First-principles data

r2SCAN+D3(BJ)-ATM run on Rb3K3OSe2 (space group Fmm2) finished: volume = 30 Å³ per atom
DFT-r2SCAN run on Sn2HfO4 (space group P4_2/mbc) (remark: without LO-TO splitting) finished: top optical phonon = 661 cm⁻¹
DFT-r2SCAN run on ordered Ga0.5In0.5P (space group C2/m) (remark: doubtful) finished: static permittivity = 13
DFT-PBEsol run on Sr2AuCu (space group R3m) finished: lowest optical phonon at the zone centre (negative if imaginary) = 75.13 cm⁻¹, resistivity from phonons at 300 K (in the basal plane) = 13.81 μΩ cm, resistivity from phonons at 300 K (along c) = 14.29 μΩ cm, electron-phonon coupling constant λ = 0.173, electrons' mean free path at 300 K = 15.63 nm